DFT results

Formula & Case & Theory & Remark & Adsorption energy before reaction (negative if bound) [eV] & Reaction energy with the separated reactants as the zero of energy, to the product [eV] \\
\hline
bare GaAs(110) & reaction AsH2C(CH3)3(g) → AsHC(CH3)3* + H* (dissociative adsorption; AsHC(CH3)3 goes to the Ga atom and H to the As atom) at two top atoms that face each other across a trough (bare Ga and bare As), 1.35 nm² surface cell & HSE06-D3(BJ)//r²SCAN+rVV10 & not checked against measurements & -1.25 & -0.74 \\